{"formula": "Al2In2P3As", "sg": "P3m1", "xc": "MACE-MPA-0 (machine-learned potential)", "wavenumber of the lowest-lying optical phonon at the Brillouin zone centre (negative if imaginary) [1/cm]": 49.77}
{"formula": "LiAl2TaO6", "sg": "Pnnm", "xc": "r2SCAN meta-GGA", "wavenumber of the lowest-lying optical phonon at the Brillouin zone centre (negative if imaginary) [1/cm]": -285.1, "⟨ε∞⟩": 3.715, "polarization-averaged long-wavelength refractive index": 1.927}
{"formula": "B2AsN", "sg": "P-4m2", "xc": "r2SCAN meta-GGA", "wavenumber of the lowest-lying optical phonon at the Brillouin zone centre (negative if imaginary) [1/cm]": 326.2}
{"formula": "AgZnScSe3", "sg": "Cm", "xc": "HSE06 hybrid DFT", "wavenumber of the lowest-lying optical phonon at the Brillouin zone centre (negative if imaginary) [1/cm]": 37.01}
{"formula": "ScPtAg2", "sg": "P4/mmm", "case": "at 10 GPa", "xc": "GGA-PBEsol", "wavenumber of the lowest-lying optical phonon at the Brillouin zone centre (negative if imaginary) [1/cm]": 107.6}
{"formula": "HfAlC2", "sg": "P4/mmm", "xc": "PET-MAD-S 1.6 (machine-learned potential)", "wavenumber of the lowest-lying optical phonon at the Brillouin zone centre (negative if imaginary) [1/cm]": 232.6}
{"formula": "NaInSiO4", "sg": "I-4", "xc": "GGA-PBEsol", "wavenumber of the lowest-lying optical phonon at the Brillouin zone centre (negative if imaginary) [1/cm]": 131.3, "⟨ε∞⟩": 2.851, "polarization-averaged long-wavelength refractive index": 1.688, "birefringence n∥ − n⊥ relative to the optic axis": 0.074}
{"formula": "tungsten triselenide (WSe3)", "sg": "Im-3", "case": "-3% biaxial strain in the (001) plane", "xc": "GFN1-xTB (tight binding)", "wavenumber of the lowest-lying optical phonon at the Brillouin zone centre (negative if imaginary) [1/cm]": 94.10}
{"formula": "Co2AgAl", "sg": "P3m1", "case": "+2% uniaxial strain along [1-100], other dimensions held", "xc": "EAM (force field)", "wavenumber of the lowest-lying optical phonon at the Brillouin zone centre (negative if imaginary) [1/cm]": 69.51}
{"formula": "La2Zn2PSbO2", "sg": "P4mm", "xc": "r2SCAN meta-GGA", "wavenumber of the lowest-lying optical phonon at the Brillouin zone centre (negative if imaginary) [1/cm]": 57.49}
{"formula": "MoW2N3", "sg": "R32", "xc": "PET-MAD-S 1.6 (machine-learned potential)", "wavenumber of the lowest-lying optical phonon at the Brillouin zone centre (negative if imaginary) [1/cm]": 133.7}
{"formula": "KRbH2F4", "sg": "I422", "xc": "GGA-PBEsol", "wavenumber of the lowest-lying optical phonon at the Brillouin zone centre (negative if imaginary) [1/cm]": 83.56, "⟨ε∞⟩": 1.968, "polarization-averaged long-wavelength refractive index": 1.403, "birefringence n∥ − n⊥ relative to the optic axis": -0.019}